Crystal & Symmetry & System & Functional & Remark & Result \\
\hline
RuSn$_2$(110) slab & I4/mcm & Sn-terminated, with 2 Ru beneath & r²SCAN & - & E$_{vac}$ − E$_F$ 4.38 eV \\
Gd$_2$O$_5$Zr & Cmcm & - & r²SCAN & - & energy above the hull (EAH) 54 meV/atom; E$_{coh}$ 7.20 eV per atom; density ρ 6.23 g/cm³ \\
MgO$_{12}$P$_3$Ti$_2$ & R$\bar{3}$c & - & r²SCAN & - & net spin moment 0.06 Bohr magnetons per atom \\
O$_{15}$Pb$_5$TiZr$_4$ & Cm & v$_{\mathrm{O}}$ center, 4b position, fractional coordinates 0.16, 0.24, 0.12 & HSE06 & further charges may be stable & (2+/0) thermodynamic transition level above the valence band edge 3.01 eV; (2+/0) thermodynamic transition level below the conduction band edge 0.99 eV \\